m-hafnium oxide, C<sub>O</sub>-Sn<sub>Hf</sub> pair, O site in a shell of 3 Hf, mean radius 2.08 Å, charge states +1 and 0 with net moments of 1 μB and 2 μB respectively
functional: HSE06
remark: one charge is never the lowest (negative U); the spin is unsure; such energies were too low in their lab check
vertical photoionization energy (electron release from charge 0): 5.10 eV